{"formula": "CaAuAs", "case": "(11-20) film, about 11 Å thick (on the ordered crystal's own axes), with Sb for the outermost As", "xc": "rev-vdW-DF2", "density of states within about 0.2 eV of the Fermi energy [states/eV per atom]": 0.289}
{"formula": "Y3IrPd2Al3", "sg": "P-62m", "case": "(10-10) surface, 18.1 Å film", "xc": "DFT (LDA)", "WF [eV]": 2.74}
{"formula": "orthorhombic CoAg3Ti4", "sg": "C222", "xc": "EAM (force field)", "Hill shear modulus [GPa]": 33.80, "Young's modulus E in the Hill approximation [GPa]": 92.68, "highest Γ-point phonon frequency of the simulation cell [cm^-1]": 277.6, "VRH Poisson's ratio": 0.371, "longitudinal wave speed cL in a polycrystal [km/s]": 4.837, "polycrystalline transverse sound velocity [km/s]": 2.190}
{"formula": "(001)-oriented tetragonal Sc5Sb4Te surface", "sg": "I4/m", "case": "11.6 Å film", "xc": "DFT (r2SCAN)", "surface energy per unit area [J/m²]": 0.53}